| Compound | System | Functional | Remark | Mean size of the quadrupole coupling C_Q of ¹⁷O (over all) [MHz] | Mean size of the quadrupole coupling C_Q of ¹⁷O (over the 57 bonded to 3 metals) [MHz] | Mean size of the quadrupole coupling C_Q of ¹⁷O (over the 39 bonded to 4 metals) [MHz] |
|---|---|---|---|---|---|---|
| low-density a-InGaZnO4 (ρ = 5.53 g/cm³) | 96 O atoms, defect-free, melt-quenched sample 8 | HSE06 on r²SCAN geometries | such values missed their lab check; a learned potential made the glass | 4.16 | 5.15 | 2.72 |